At the PBEsol on r2SCAN+rVV10 geometries level, a perovskite cell of 8 BaTiO₃ units with co-substitution of 3 Ba by Nd and 3 Ti by Al (one special quasirandom structure, stress-free, space group P1, pseudo-cubic axes ordered a ≤ b ≤ c) (remark: not checked against measurements) shows a site-averaged aa component of the O Born effective charge tensor of -2.87 e, a mean oxygen dynamical effective charge along the b axis of -2.95 e and a mean cc component of the Born effective charge tensor of O of -2.93 e.